When a neutral titanium-site vacancy (next to 2 Ge, 8 Si and 4 Ti) in Ti₃VGeSi₇ (P2, monoclinic) (36-atom cell) is calculated with r2SCAN, the mean outward shift of the defect site's first shell of neighbours is -0.024 Å and the largest shift of a host atom is 0.145 Å.
When a neutral magnesium-on-palladium antisite defect in Mg₁₀LaPd₂ (P1̄, triclinic) (26-atom cell) is calculated with r2SCAN, the mean outward shift of the defect site's first shell of neighbours is 0.104 Å and the largest shift of a host atom is 0.192 Å.
When a neutral zinc-site vacancy in HfZrMoZn (P4mm, tetragonal) (32-atom cell) is calculated with r2SCAN, the mean outward shift of the defect site's first shell of neighbours is -0.006 Å and the largest shift of a host atom is 0.063 Å.
When a neutral Rb vacancy in RbKAuSb (P21/m) (32-atom cell) is calculated with r2SCAN, the mean outward shift of the defect site's first shell of neighbours is -0.061 Å and the largest shift of a host atom is 0.603 Å.
When a neutral nickel-on-platinum antisite defect in CoPtNi₃ (I4mm, tetragonal) (25-atom cell) is calculated with PBEsol, the mean outward shift of the defect site's first shell of neighbours is -0.040 Å and the largest shift of a host atom is 0.067 Å.
When a neutral rhodium-on-iridium antisite defect in Mg₄IrRhSn₂ (P6̄m2, hexagonal) (32-atom cell) is calculated with r2SCAN, the mean outward shift of the defect site's first shell of neighbours is 0.004 Å and the largest shift of a host atom is 0.014 Å.
When a neutral silver-on-tin antisite defect in Nb₄AgSnC₂ (P6̄m2, hexagonal) (32-atom cell) is calculated with r2SCAN, the mean outward shift of the defect site's first shell of neighbours is 0.001 Å and the largest shift of a host atom is 0.017 Å.
We ran r2SCAN on a neutral selenium-site vacancy (site 6 of 7) in MgZn₆Se₇ (R3m, rhombohedral) (42-atom cell) and found that its mean outward shift of the defect site's first shell of neighbours is -0.096 Å and its largest shift of a host atom is 0.917 Å.
We ran r2SCAN on a neutral platinum-site vacancy (13-fold site) in Ba₃Pt₇B₂ (C2/m, monoclinic) (36-atom cell) (remark: doubtful: a label or description may not fit the structure that was computed) and found that its mean outward shift of the defect site's first shell of neighbours is 0.092 Å.
When a neutral Se vacancy in Sn2SSe2Te (C2/m) (24-atom cell) is calculated with r2SCAN, the mean outward shift of the defect site's first shell of neighbours is 0.129 Å and the largest shift of a host atom is 0.509 Å.
We ran r2SCAN on a neutral Si vacancy (site 2 of 3) in Zr2Pt3PdSi4 (P-4m2) (40-atom cell) and found that its mean outward shift of the defect site's first shell of neighbours is 0.021 Å and its largest shift of a host atom is 0.059 Å.
When a neutral silver-on-copper antisite defect in Sc₄Pt₂AgCu (R3̄m, rhombohedral) (32-atom cell) is calculated with r2SCAN, the mean outward shift of the defect site's first shell of neighbours is 0.051 Å and the largest shift of a host atom is 0.057 Å.
When a neutral indium-on-scandium antisite defect (site 2 of 2) in ordered Sc₀.₃₇₅In₀.₃₇₅Ga₀.₂₅N (C2/m, monoclinic) (48-atom cell) is calculated with r2SCAN, the mean outward shift of the defect site's first shell of neighbours is 0.035 Å and the largest shift of a host atom is 0.178 Å.
We ran r2SCAN on a neutral Ga vacancy (8-fold site) in BaIn4Ga3 (P4/mmm) (32-atom cell) and found that its mean outward shift of the defect site's first shell of neighbours is -0.164 Å and its largest shift of a host atom is 0.168 Å.
We ran r²SCAN+D3(BJ) on a neutral zinc-site vacancy (site 2 of 2) in MgSn₃Zn₂O₆ (Cm, monoclinic) (24-atom cell) and found that its mean outward shift of the defect site's first shell of neighbours is 0.313 Å and its largest shift of a host atom is 1.077 Å.
When a neutral Ir vacancy (next to 6 La and 3 Sb) in LaIrSb (P31m) (27-atom cell) is calculated with r2SCAN, the mean outward shift of the defect site's first shell of neighbours is 0.037 Å and the largest shift of a host atom is 0.165 Å.